Calculated properties

crystal  symmetry  theory  plasma energy [eV]  rms Fermi velocity ⟨v_F²⟩^(1/2) [×10⁵ m/s]  ρ·λ [×10⁻¹⁶ Ω m²]  ħω_p,min [eV]  largest principal value of ω_p [eV]  ρ × λ (best axis) [×10⁻¹⁶ Ω m²]
CuSc2Tm  Pnma, orthorhombic  DFT-r2SCAN  1.37  1.49  41.9  1.20  1.56  33.3